* FrRbK$_{2}$OBr$_{2}$ (I4mm): DFT (LDA) (remark: doubtful) static permittivity 8
* ordered Hg$_{0.5}$Cd$_{0.5}$Se$_{0.25}$Te$_{0.75}$ (Amm2): PET-OMat-S (machine-learned potential) (remark: without LO-TO splitting) top optical phonon 156 cm⁻¹